DFT results

At the transition-state theory with Eckart tunneling on PW6B95-D3(BJ)//ωB97X-D3(BJ) level, the gas-phase abstraction ZnCl2 + CH3 → ZnCl + CH3Cl shows a log10 of the rate constant in cm³ molecule⁻¹ s⁻¹ (100 °C, high-pressure limit) of -22.7, a log10 of the rate constant in cm³ molecule⁻¹ s⁻¹ (200 °C, high-pressure limit) of -20.3, a log10 of the rate constant in cm³ molecule⁻¹ s⁻¹ (300 °C, high-pressure limit) of -18.8 and a log10 of the rate constant in cm³ molecule⁻¹ s⁻¹ (400 °C, high-pressure limit) of -17.6. According to transition-state theory with Eckart tunneling on r2SCAN-D4//ωB97X-D3(BJ), the addition reaction MoOCl3 + HCl → Mo(OH)Cl4 in the gas phase (remark: not checked against measurements; may be far slower at low pressure) has a log10 of the rate constant in cm³ molecule⁻¹ s⁻¹ (100 °C, high-pressure limit) of -18.2, a log10 of the rate constant in cm³ molecule⁻¹ s⁻¹ (200 °C, high-pressure limit) of -17.4, a log10 of the rate constant in cm³ molecule⁻¹ s⁻¹ (300 °C, high-pressure limit) of -16.7 and a log10 of the rate constant in cm³ molecule⁻¹ s⁻¹ (400 °C, high-pressure limit) of -16.3. At the transition-state theory with Eckart tunneling on r2SCAN-D4//ωB97X-D3(BJ) level, the silyl-transfer reaction AlH(CH3)2 + SiH4 → AlH(SiH3)(CH3) + CH4 in the gas phase (remark: not checked against measurements) shows a log10 of the rate constant in cm³ molecule⁻¹ s⁻¹ (100 °C, high-pressure limit) of -26.9, a log10 of the rate constant in cm³ molecule⁻¹ s⁻¹ (200 °C, high-pressure limit) of -23.9, a log10 of the rate constant in cm³ molecule⁻¹ s⁻¹ (300 °C, high-pressure limit) of -22.0 and a log10 of the rate constant in cm³ molecule⁻¹ s⁻¹ (400 °C, high-pressure limit) of -20.5. At the transition-state theory with Eckart tunneling on r2SCAN-D4//ωB97X-D3(BJ) level, the gas-phase reaction MoO2Cl2 + C6H5OH → MoO2(OC6H5)Cl + HCl (second reactant: a molecular model of a phenolic hydroxyl; surface modeled: an oxidised carbon mask, or a resist) (remark: not checked against measurements) shows a log10 of the rate constant in cm³ molecule⁻¹ s⁻¹ (100 °C, high-pressure limit) of -19.9, a log10 of the rate constant in cm³ molecule⁻¹ s⁻¹ (200 °C, high-pressure limit) of -19.0, a log10 of the rate constant in cm³ molecule⁻¹ s⁻¹ (300 °C, high-pressure limit) of -18.3 and a log10 of the rate constant in cm³ molecule⁻¹ s⁻¹ (400 °C, high-pressure limit) of -17.9. According to transition-state theory with Eckart tunneling on r2SCAN-D4//ωB97X-D3(BJ), the gas-phase oxidative addition of CH4 to RhCl(PF3) to form RhH(CH3)Cl(PF3) (remark: the same calculation in ωB97M-V missed its lab check on rates; needs a change of spin, so may be far slower; may be far slower at low pressure) has a log10 of the rate constant in cm³ molecule⁻¹ s⁻¹ (100 °C, singlet path, high-pressure limit) of -10.4, a log10 of the rate constant in cm³ molecule⁻¹ s⁻¹ (200 °C, singlet path, high-pressure limit) of -10.9, a log10 of the rate constant in cm³ molecule⁻¹ s⁻¹ (300 °C, singlet path, high-pressure limit) of -11.2 and a log10 of the rate constant in cm³ molecule⁻¹ s⁻¹ (400 °C, singlet path, high-pressure limit) of -11.3. At the transition-state theory with Eckart tunneling on r2SCAN-D4//ωB97X-D3(BJ) level, the silyl-transfer reaction Ir(CH2CHCH2)(CO)3 + SiH4 → Ir(SiH3)(CO)3 + CH3CHCH2 in the gas phase (remark: not checked against measurements; part of the path wasn't followed, so the barrier may be higher; one step's saddle wasn't found in DFT) shows a log10 of the rate constant in cm³ molecule⁻¹ s⁻¹ (100 °C, high-pressure limit) of -21.1, a log10 of the rate constant in cm³ molecule⁻¹ s⁻¹ (200 °C, high-pressure limit) of -19.4, a log10 of the rate constant in cm³ molecule⁻¹ s⁻¹ (300 °C, high-pressure limit) of -18.2 and a log10 of the rate constant in cm³ molecule⁻¹ s⁻¹ (400 °C, high-pressure limit) of -17.4. According to transition-state theory with Eckart tunneling on PBE0-D3(BJ)//ωB97X-D3(BJ), the gas-phase ligand exchange RhCp(CO)2 + AlH3 → RhH(CO)2 + AlH2Cp (remark: not checked against measurements; in ωB97M-V at 300 °C it's limited by the products' separation, so only an upper bound; part of the path wasn't followed, so the barrier may be higher; overstated, as the saddle lies below the reactants) has a log10 of the rate constant in cm³ molecule⁻¹ s⁻¹ (100 °C, high-pressure limit) of -19.3, a log10 of the rate constant in cm³ molecule⁻¹ s⁻¹ (200 °C, high-pressure limit) of -16.7, a log10 of the rate constant in cm³ molecule⁻¹ s⁻¹ (300 °C, high-pressure limit) of -15.0 and a log10 of the rate constant in cm³ molecule⁻¹ s⁻¹ (400 °C, high-pressure limit) of -14.0. According to transition-state theory with Eckart tunneling on PW6B95-D3(BJ)//ωB97X-D3(BJ), the gas-phase silylation MoOCl3 + SiH4 → MoO(SiH3)Cl2 + HCl (remark: not checked against measurements) has a log10 of the rate constant in cm³ molecule⁻¹ s⁻¹ (100 °C, high-pressure limit) of -28.5, a log10 of the rate constant in cm³ molecule⁻¹ s⁻¹ (200 °C, high-pressure limit) of -25.3, a log10 of the rate constant in cm³ molecule⁻¹ s⁻¹ (300 °C, high-pressure limit) of -23.1 and a log10 of the rate constant in cm³ molecule⁻¹ s⁻¹ (400 °C, high-pressure limit) of -21.5. At the transition-state theory with Eckart tunneling on PW6B95-D3(BJ)//ωB97X-D3(BJ) level, the gas-phase reaction Hf(CH3CH(CH3)O)4 + SiH3OH → Hf(CH3CH(CH3)O)3(OSiH3) + CH3CH(CH3)OH (second reactant: a molecular model of a lone silanol, in its smallest model; surface modeled: silica) (remark: not checked against measurements; overstated, as the saddle lies below the reactants) shows a log10 of the rate constant in cm³ molecule⁻¹ s⁻¹ (100 °C, high-pressure limit) of -12.2, a log10 of the rate constant in cm³ molecule⁻¹ s⁻¹ (200 °C, high-pressure limit) of -13.2, a log10 of the rate constant in cm³ molecule⁻¹ s⁻¹ (300 °C, high-pressure limit) of -13.9 and a log10 of the rate constant in cm³ molecule⁻¹ s⁻¹ (400 °C, high-pressure limit) of -14.3. According to transition-state theory with Eckart tunneling on ωB97M-V//ωB97X-D3(BJ), the gas-phase ligand exchange Pt(MeCp)(CH3)3 + Si2H6 → PtH(MeCp)(CH3)2 + CH3SiH2SiH3 (remark: not checked against measurements; part of the path wasn't followed, so the barrier may be higher) has a log10 of the rate constant in cm³ molecule⁻¹ s⁻¹ (100 °C, high-pressure limit) of -35.6, a log10 of the rate constant in cm³ molecule⁻¹ s⁻¹ (200 °C, high-pressure limit) of -31.3, a log10 of the rate constant in cm³ molecule⁻¹ s⁻¹ (300 °C, high-pressure limit) of -28.5 and a log10 of the rate constant in cm³ molecule⁻¹ s⁻¹ (400 °C, high-pressure limit) of -26.5. According to transition-state theory with Eckart tunneling on PBE0-D3(BJ)//ωB97X-D3(BJ), the gas-phase oxidative addition PtCl2(CO)2 + SiH2Cl2 → Pt(SiH2Cl)Cl3(CO)2 (remark: the same calculation in ωB97M-V missed its lab check on rates; part of the path wasn't followed, so the barrier may be higher; may be far slower at low pressure) has a log10 of the rate constant in cm³ molecule⁻¹ s⁻¹ (100 °C, high-pressure limit) of -40.6, a log10 of the rate constant in cm³ molecule⁻¹ s⁻¹ (200 °C, high-pressure limit) of -35.2, a log10 of the rate constant in cm³ molecule⁻¹ s⁻¹ (300 °C, high-pressure limit) of -31.7 and a log10 of the rate constant in cm³ molecule⁻¹ s⁻¹ (400 °C, high-pressure limit) of -29.2. At the transition-state theory with Eckart tunneling on PBE0-D3(BJ)//ωB97X-D3(BJ) level, the gas-phase abstraction ReCl5 + H → ReCl4 + HCl (remark: not checked against measurements; strong spin-orbit coupling is left out) shows a log10 of the rate constant in cm³ molecule⁻¹ s⁻¹ (100 °C, high-pressure limit) of -11.2, a log10 of the rate constant in cm³ molecule⁻¹ s⁻¹ (200 °C, high-pressure limit) of -11.1, a log10 of the rate constant in cm³ molecule⁻¹ s⁻¹ (300 °C, high-pressure limit) of -10.9 and a log10 of the rate constant in cm³ molecule⁻¹ s⁻¹ (400 °C, high-pressure limit) of -10.8. According to transition-state theory with Eckart tunneling on PBE0-D3(BJ)//ωB97X-D3(BJ), the gas-phase oxidative addition of CH3CH2I to Ni(CO)3 to form Ni(C2H5)I(CO)3 (remark: the same calculation in ωB97M-V missed its lab check on rates; may be far slower at low pressure; backside and radical paths weren't searched) has a log10 of the rate constant in cm³ molecule⁻¹ s⁻¹ (100 °C, high-pressure limit) of -27.7, a log10 of the rate constant in cm³ molecule⁻¹ s⁻¹ (200 °C, high-pressure limit) of -24.9, a log10 of the rate constant in cm³ molecule⁻¹ s⁻¹ (300 °C, high-pressure limit) of -23.1 and a log10 of the rate constant in cm³ molecule⁻¹ s⁻¹ (400 °C, high-pressure limit) of -21.8. At the transition-state theory with Eckart tunneling on r2SCAN-D4//ωB97X-D3(BJ) level, the ligand redistribution MoOF4(g) + SiH(CH3)3(g) → MoH(O)F3(g) + SiF(CH3)3(g) (remark: not checked against measurements; part of the path wasn't followed, so the barrier may be higher) shows a log10 of the rate constant in cm³ molecule⁻¹ s⁻¹ (100 °C, high-pressure limit) of -23.4, a log10 of the rate constant in cm³ molecule⁻¹ s⁻¹ (200 °C, high-pressure limit) of -21.6, a log10 of the rate constant in cm³ molecule⁻¹ s⁻¹ (300 °C, high-pressure limit) of -20.4 and a log10 of the rate constant in cm³ molecule⁻¹ s⁻¹ (400 °C, high-pressure limit) of -19.5. According to transition-state theory with Eckart tunneling on PW6B95-D3(BJ)//ωB97X-D3(BJ), the ligand redistribution SiH2I2(g) + Al(C2H5)3(g) → SiHI2CH2CH3(g) + AlH(C2H5)2(g) (remark: not checked against measurements) has a log10 of the rate constant in cm³ molecule⁻¹ s⁻¹ (100 °C, high-pressure limit) of -22.6, a log10 of the rate constant in cm³ molecule⁻¹ s⁻¹ (200 °C, high-pressure limit) of -21.3, a log10 of the rate constant in cm³ molecule⁻¹ s⁻¹ (300 °C, high-pressure limit) of -20.4 and a log10 of the rate constant in cm³ molecule⁻¹ s⁻¹ (400 °C, high-pressure limit) of -19.8. According to transition-state theory with Eckart tunneling on PW6B95-D3(BJ)//ωB97X-D3(BJ), the gas-phase oxidative addition Rh(C2H4)2(acac) + H2O → RhH(C2H4)2(acac)(OH) (acac: acetylacetonate) (remark: the same calculation in ωB97M-V missed its lab check on rates; may be far slower at low pressure) has a log10 of the rate constant in cm³ molecule⁻¹ s⁻¹ (100 °C, high-pressure limit) of -36.5, a log10 of the rate constant in cm³ molecule⁻¹ s⁻¹ (200 °C, high-pressure limit) of -31.7, a log10 of the rate constant in cm³ molecule⁻¹ s⁻¹ (300 °C, high-pressure limit) of -28.5 and a log10 of the rate constant in cm³ molecule⁻¹ s⁻¹ (400 °C, high-pressure limit) of -26.1. According to transition-state theory with Eckart tunneling on PW6B95-D3(BJ)//ωB97X-D3(BJ), the addition reaction MoO2F2 + SiH4 → MoO(SiH3)(OH)F2 in the gas phase (remark: not checked against measurements; may be far slower at low pressure) has a log10 of the rate constant in cm³ molecule⁻¹ s⁻¹ (100 °C, high-pressure limit) of -35.1, a log10 of the rate constant in cm³ molecule⁻¹ s⁻¹ (200 °C, high-pressure limit) of -30.5, a log10 of the rate constant in cm³ molecule⁻¹ s⁻¹ (300 °C, high-pressure limit) of -27.4 and a log10 of the rate constant in cm³ molecule⁻¹ s⁻¹ (400 °C, high-pressure limit) of -25.2. At the transition-state theory with Eckart tunneling on PBE0-D3(BJ)//ωB97X-D3(BJ) level, the gas-phase silylation Rh(CH2CHCHCH2)Cp + SiH4 → Rh(CH2CHCHCH2)(SiH3) + CpH (remark: not checked against measurements; part of the path wasn't followed, so the barrier may be higher; a far lower saddle may exist; another path may be far faster) shows a log10 of the rate constant in cm³ molecule⁻¹ s⁻¹ (100 °C, high-pressure limit) of -32.2, a log10 of the rate constant in cm³ molecule⁻¹ s⁻¹ (200 °C, high-pressure limit) of -26.8, a log10 of the rate constant in cm³ molecule⁻¹ s⁻¹ (300 °C, high-pressure limit) of -23.4 and a log10 of the rate constant in cm³ molecule⁻¹ s⁻¹ (400 °C, high-pressure limit) of -21.5. At the transition-state theory with Eckart tunneling on ωB97M-V//ωB97X-D3(BJ) level, the gas-phase reaction MoOCl4 + cyclo[OSiH2OSiH2] → MoO(OSiH2OSiH2Cl)Cl3 (second reactant: a molecular model of a siloxane ring of two Si; surface modeled: silica) (remark: not checked against measurements; overstated, as the saddle lies below the reactants) shows a log10 of the rate constant in cm³ molecule⁻¹ s⁻¹ (100 °C, high-pressure limit) of -11.2, a log10 of the rate constant in cm³ molecule⁻¹ s⁻¹ (200 °C, high-pressure limit) of -11.9, a log10 of the rate constant in cm³ molecule⁻¹ s⁻¹ (300 °C, high-pressure limit) of -12.3 and a log10 of the rate constant in cm³ molecule⁻¹ s⁻¹ (400 °C, high-pressure limit) of -12.6. According to transition-state theory with Eckart tunneling on PW6B95-D3(BJ)//ωB97X-D3(BJ), the gas-phase reaction HfCpCl3 + SiH(NH2)3 → HfHCpCl2 + SiCl(NH2)3 (second reactant: a molecular model of a hydride on nitride; surface modeled: silicon nitride) (remark: not checked against measurements; another of the model's groups binds in the highest saddle, which may lie too low) has a log10 of the rate constant in cm³ molecule⁻¹ s⁻¹ (100 °C, high-pressure limit) of -20.6, a log10 of the rate constant in cm³ molecule⁻¹ s⁻¹ (200 °C, high-pressure limit) of -18.5, a log10 of the rate constant in cm³ molecule⁻¹ s⁻¹ (300 °C, high-pressure limit) of -17.9 and a log10 of the rate constant in cm³ molecule⁻¹ s⁻¹ (400 °C, high-pressure limit) of -17.8. At the transition-state theory with Eckart tunneling on ωB97M-V//ωB97X-D3(BJ) level, the gas-phase abstraction MoOF4 + CH3 → MoOF3 + CH3F (remark: not checked against measurements) shows a log10 of the rate constant in cm³ molecule⁻¹ s⁻¹ (100 °C, high-pressure limit) of -18.2, a log10 of the rate constant in cm³ molecule⁻¹ s⁻¹ (200 °C, high-pressure limit) of -16.9, a log10 of the rate constant in cm³ molecule⁻¹ s⁻¹ (300 °C, high-pressure limit) of -16.1 and a log10 of the rate constant in cm³ molecule⁻¹ s⁻¹ (400 °C, high-pressure limit) of -15.5. According to transition-state theory with Eckart tunneling on r2SCAN-D4//ωB97X-D3(BJ), the gas-phase silylation GeCl4 + SiH4 → GeCl3SiH3 + HCl (remark: not checked against measurements) has a log10 of the rate constant in cm³ molecule⁻¹ s⁻¹ (100 °C, high-pressure limit) of -42.6, a log10 of the rate constant in cm³ molecule⁻¹ s⁻¹ (200 °C, high-pressure limit) of -36.2, a log10 of the rate constant in cm³ molecule⁻¹ s⁻¹ (300 °C, high-pressure limit) of -32.0 and a log10 of the rate constant in cm³ molecule⁻¹ s⁻¹ (400 °C, high-pressure limit) of -29.0. According to transition-state theory with Eckart tunneling on r2SCAN-D4//ωB97X-D3(BJ), the gas-phase reaction NH3 + SiH(OSiH3)3 → H2 + Si(NH2)(OSiH3)3 (second reactant: a molecular model of a hydride; surface modeled: silica) (remark: not checked against measurements) has a log10 of the rate constant in cm³ molecule⁻¹ s⁻¹ (100 °C, high-pressure limit) of -32.2, a log10 of the rate constant in cm³ molecule⁻¹ s⁻¹ (200 °C, high-pressure limit) of -28.3, a log10 of the rate constant in cm³ molecule⁻¹ s⁻¹ (300 °C, high-pressure limit) of -25.7 and a log10 of the rate constant in cm³ molecule⁻¹ s⁻¹ (400 °C, high-pressure limit) of -23.9. According to transition-state theory with Eckart tunneling on CCSD(T)//ωB97X-D3(BJ), the formation of GeCl3 and SiH3Cl from GeCl4 and SiH3 via gas-phase abstraction (remark: this method's rates of abstraction were about tenfold off measurements; its basis overbinds saddles with such heavy atoms, so the barrier is probably too low) has a log10 of the rate constant in cm³ molecule⁻¹ s⁻¹ (100 °C, high-pressure limit) of -17.2, a log10 of the rate constant in cm³ molecule⁻¹ s⁻¹ (200 °C, high-pressure limit) of -16.1, a log10 of the rate constant in cm³ molecule⁻¹ s⁻¹ (300 °C, high-pressure limit) of -15.4 and a log10 of the rate constant in cm³ molecule⁻¹ s⁻¹ (400 °C, high-pressure limit) of -14.9. According to transition-state theory with Eckart tunneling on ωB97M-V//ωB97X-D3(BJ), the gas-phase reaction SiCl3(CH2CH2CH3) + Si(O)(OSiH3)3 → SiCl3(CH2CHCH3) + Si(OH)(OSiH3)3 (second reactant: a molecular model of a non-bridging oxygen, which is an Si-O radical; surface modeled: silica) (remark: not checked against measurements; a lower saddle may exist; overstated, as the saddle lies below the reactants) has a log10 of the rate constant in cm³ molecule⁻¹ s⁻¹ (100 °C, high-pressure limit) of -14.9, a log10 of the rate constant in cm³ molecule⁻¹ s⁻¹ (200 °C, high-pressure limit) of -15.5, a log10 of the rate constant in cm³ molecule⁻¹ s⁻¹ (300 °C, high-pressure limit) of -15.8 and a log10 of the rate constant in cm³ molecule⁻¹ s⁻¹ (400 °C, high-pressure limit) of -16.0. According to transition-state theory with Eckart tunneling on PBE0-D3(BJ)//ωB97X-D3(BJ), the formation of IrF5 and HF from IrF6 and a free H atom via gas-phase abstraction (remark: not checked against measurements; spin-contaminated; part of the path wasn't followed, so the barrier may be higher; strong spin-orbit coupling is left out) has a log10 of the rate constant in cm³ molecule⁻¹ s⁻¹ (100 °C, high-pressure limit) of -9.2, a log10 of the rate constant in cm³ molecule⁻¹ s⁻¹ (200 °C, high-pressure limit) of -9.3, a log10 of the rate constant in cm³ molecule⁻¹ s⁻¹ (300 °C, high-pressure limit) of -9.4 and a log10 of the rate constant in cm³ molecule⁻¹ s⁻¹ (400 °C, high-pressure limit) of -9.4. According to transition-state theory with Eckart tunneling on PW6B95-D3(BJ)//ωB97X-D3(BJ), the gas-phase reaction SiCl(CH3)3 + C6H5OH → Si(CH3)3(OC6H5) + HCl (second reactant: a molecular model of a phenolic hydroxyl; surface modeled: an oxidised carbon mask, or a resist) (remark: not checked against measurements) has a log10 of the rate constant in cm³ molecule⁻¹ s⁻¹ (100 °C, high-pressure limit) of -31.2, a log10 of the rate constant in cm³ molecule⁻¹ s⁻¹ (200 °C, high-pressure limit) of -28.0, a log10 of the rate constant in cm³ molecule⁻¹ s⁻¹ (300 °C, high-pressure limit) of -25.8 and a log10 of the rate constant in cm³ molecule⁻¹ s⁻¹ (400 °C, high-pressure limit) of -24.3. According to transition-state theory with Eckart tunneling on CCSD(T)//ωB97X-D3(BJ), the gas-phase reaction MoOF4 + SiH3OH → MoO(OSiH3)F3 + HF (second reactant: a molecular model of a lone silanol, in its smallest model; surface modeled: silica) (remark: not checked against measurements; its basis overbinds saddles with such heavy atoms, so the barrier is probably too low) has a log10 of the rate constant in cm³ molecule⁻¹ s⁻¹ (100 °C, high-pressure limit) of -15.2, a log10 of the rate constant in cm³ molecule⁻¹ s⁻¹ (200 °C, high-pressure limit) of -15.0, a log10 of the rate constant in cm³ molecule⁻¹ s⁻¹ (300 °C, high-pressure limit) of -14.8 and a log10 of the rate constant in cm³ molecule⁻¹ s⁻¹ (400 °C, high-pressure limit) of -14.7. At the transition-state theory with Eckart tunneling on r2SCAN-D4//ωB97X-D3(BJ) level, the gas-phase ligand exchange Pt(MeCp)(CH3)3 + Al(CH3)2Cl → Pt(MeCp)(CH3)2Cl + Al(CH3)3 (remark: not checked against measurements) shows a log10 of the rate constant in cm³ molecule⁻¹ s⁻¹ (100 °C, high-pressure limit) of -25.9, a log10 of the rate constant in cm³ molecule⁻¹ s⁻¹ (200 °C, high-pressure limit) of -23.8, a log10 of the rate constant in cm³ molecule⁻¹ s⁻¹ (300 °C, high-pressure limit) of -22.4 and a log10 of the rate constant in cm³ molecule⁻¹ s⁻¹ (400 °C, high-pressure limit) of -21.4. According to transition-state theory with Eckart tunneling on PW6B95-D3(BJ)//ωB97X-D3(BJ), the gas-phase reaction Ru(dmbd)(CO)2 + SiH3NHSiH3 → RuH(N(SiH3)2)(dmbd)(CO)2 (second reactant: a molecular model of an imide bridge; surface modeled: silicon nitride; dmbd: 2,3-dimethylbutadiene) (remark: not checked against measurements) has a log10 of the rate constant in cm³ molecule⁻¹ s⁻¹ (100 °C, high-pressure limit) of -25.6, a log10 of the rate constant in cm³ molecule⁻¹ s⁻¹ (200 °C, high-pressure limit) of -23.7, a log10 of the rate constant in cm³ molecule⁻¹ s⁻¹ (300 °C, high-pressure limit) of -22.5 and a log10 of the rate constant in cm³ molecule⁻¹ s⁻¹ (400 °C, high-pressure limit) of -21.5. At the transition-state theory with Eckart tunneling on PW6B95-D3(BJ)//ωB97X-D3(BJ) level, the gas-phase ligand exchange Rh(acac)3 + BH3 → RhH(acac)2 + BH2OC(CH3)(CHC(CH3)(O)) (acac: acetylacetonate) (remark: not checked against measurements; overstated, as the saddle lies below the reactants) shows a log10 of the rate constant in cm³ molecule⁻¹ s⁻¹ (100 °C, high-pressure limit) of -13.5, a log10 of the rate constant in cm³ molecule⁻¹ s⁻¹ (200 °C, high-pressure limit) of -13.4, a log10 of the rate constant in cm³ molecule⁻¹ s⁻¹ (300 °C, high-pressure limit) of -13.4 and a log10 of the rate constant in cm³ molecule⁻¹ s⁻¹ (400 °C, high-pressure limit) of -13.3. According to transition-state theory with Eckart tunneling on PBE0-D3(BJ)//ωB97X-D3(BJ), the gas-phase ligand exchange Pt(CH3)3Cp + SiH2Cl2 → Pt(CH3)2CpCl + SiH2ClCH3 (remark: not checked against measurements; part of the path wasn't followed, so the barrier may be higher) has a log10 of the rate constant in cm³ molecule⁻¹ s⁻¹ (100 °C, high-pressure limit) of -39.7, a log10 of the rate constant in cm³ molecule⁻¹ s⁻¹ (200 °C, high-pressure limit) of -34.7, a log10 of the rate constant in cm³ molecule⁻¹ s⁻¹ (300 °C, high-pressure limit) of -31.4 and a log10 of the rate constant in cm³ molecule⁻¹ s⁻¹ (400 °C, high-pressure limit) of -29.1.